Crystal & Case & Theory & Energy gain upon self-trapping [eV] & Height of the level above the top of the valence band [eV] & Distortion energy E$_{dist}$ [eV] & Hopping activation energy E$_{a}$ [eV] \\
\hline
reidite (ZrSiO$_{4}$) & hole self-trapping & DFT-r2SCAN & 0.44 & 1.41 & 0.97 & 0.07 \\